Computed values

formula	symmetry	system	theory	H–host binding energy for a single guest atom [eV]	change in cell volume induced by one extra hydrogen atom [Å^3]	M_tot(host cell + one H atom) − M_tot(host cell) [μ_B]
copper zinc silicide (Cu₈Zn₂Si)	C2/m, no. 12	H interstitial (Hᵢ)	r2SCAN	-0.63	4.1	0.00